Calculated properties

| crystal | space group | case | theory | remark | result |
|---|---|---|---|---|---|
| BaY₂Si₃O₁₀ | P2₁/m | - | r²SCAN | - | E above hull 0.0 meV per atom; cohesive energy per atom 6.73 eV per atom; crystal density 4.27 g/cc |
| BaBiO(BO₃) | Pnma | - | r²SCAN | - | εs 15.8 |
| InCrSe₃ | Pnma | - | r2SCAN+rVV10 | - | first moment of the normalized indium partial phonon density of states 129 cm⁻¹; first moment of the normalized chromium partial phonon density of states 216 cm⁻¹; first moment of the normalized selenium partial phonon density of states 150 cm⁻¹ |
| RhTaO4 | I41md | holes | r2SCAN with spin–orbit coupling | The undoped crystal's own electrons and holes change the coefficient by 10 μV/K or more up to 10¹⁸ per cm³ at 900 K, and the second set's often at heavier doping and lower temperature too. Those values hang on the gap, and on giving electrons and holes the same relaxation time. r2SCAN usually makes a gap too narrow. HSE06 gives these bands a gap of 2.72 eV | S (300 K, doping 1e+18 cm⁻³) 611 μV/K; S (300 K, doping 1e+19 cm⁻³) 413 μV/K; S (300 K, doping 1e+20 cm⁻³) 222 μV/K; S (300 K, doping 1e+21 cm⁻³) 73 μV/K |
| SrBr₂·H₂O | Pnma | holes | HSE06 with spin–orbit coupling | - | S (900 K, doping 1e+18 cm⁻³) 721 μV/K; S (900 K, doping 1e+19 cm⁻³) 523 μV/K; S (900 K, doping 1e+20 cm⁻³) 328 μV/K; S (900 K, doping 1e+21 cm⁻³) 153 μV/K |
| Be₃Mn₄Si₃O₁₂Se | P-43n | - | r2SCAN+U and HSE06 | - | square of the largest thickness-shear coupling factor k 1.1 %; maximum e31,f 0.21 C/m²; max. energy harvesting FoM 0.76 GPa |
| SrHBr | P4/nmm | - | r²SCAN | - | electronic dielectric constant 3.63; ε0 − ε∞ 5.53; optical index n 1.91; birefringence Δn 0.003; electronic zero-frequency reflectivity R(0) 0.097; αel 7.30 Å³ per formula unit |
| In₂Ti₂O₇ | C2/m | - | r²SCAN | - | linear strain along a (%) per 1% increase in volume 0.15; relative change in lattice constant b (%) for a volume expansion of 1% 0.55; per cent change in c-axis length for a unit-cell volume change of 1 per cent 0.34 |
| Ba2Bi2O5 | P4/mmm | electrons | r2SCAN with spin–orbit coupling | The undoped crystal's own electrons and holes change the coefficient by 10 μV/K or more up to 10²⁰ per cm³ at 300 K, up to 10²⁰ at 600 K and up to 10²¹ at 900 K, and the second set's often at heavier doping and lower temperature too. Those values hang on the overlap, and on giving electrons and holes the same relaxation time. r2SCAN can close a real gap. HSE06 gives these bands no gap | peak relaxation-time-normalized power factor at 300 K 2.4 ×10¹⁰ W/(m K² s); peak relaxation-time-normalized power factor at 600 K 8.3 ×10¹⁰ W/(m K² s); peak relaxation-time-normalized power factor at 900 K 16 ×10¹⁰ W/(m K² s) |
| rock-salt AgF | Fm-3m | electrons | r2SCAN with spin–orbit coupling | The undoped crystal's own electrons and holes change the coefficient by 10 μV/K or more up to 10²⁰ per cm³ at 300 K, up to 10²⁰ at 600 K and up to 10²⁰ at 900 K, and the second set's often at heavier doping and lower temperature too. Those values, of which some even have their sign reversed, hang on the overlap, and on giving electrons and holes the same relaxation time. r2SCAN can close a real gap. HSE06 gives these bands a gap of 1.31 eV | S (900 K, doping 1e+18 cm⁻³) 10 μV/K; S (900 K, doping 1e+19 cm⁻³) 8 μV/K; S (900 K, doping 1e+20 cm⁻³) -12 μV/K |
| BaSr2AsN | P4/mmm | - | r2SCAN with spin–orbit coupling | The undoped crystal's own electrons and holes change the coefficient by 10 μV/K or more up to 10¹⁹ per cm³ at 300 K, up to 10²⁰ at 600 K and up to 10²⁰ at 900 K, and the second set's often at heavier doping and lower temperature too. Those values, of which some even have their sign reversed, hang on the gap, and on giving electrons and holes the same relaxation time. r2SCAN usually makes a gap too narrow. HSE06 gives these bands a gap of 0.50 eV | intrinsic Seebeck coefficient at 300 K -70 μV/K; intrinsic Seebeck coefficient at 600 K -54 μV/K; intrinsic Seebeck coefficient at 900 K -39 μV/K |
| BaAu₂SnSe₄ | I222 | - | r2SCAN and r2SCAN+rVV10 | - | na 2.941; refractive index for polarisation parallel to the b-axis 2.720; refractive index for light polarized along the c axis 2.507 |